First-principles data

BaInGa2Ge [C2, no. 5] | r2SCAN | unit cell dimension a 6.809 Å | b lattice parameter 10.59 Å | unit cell dimension c 4.774 Å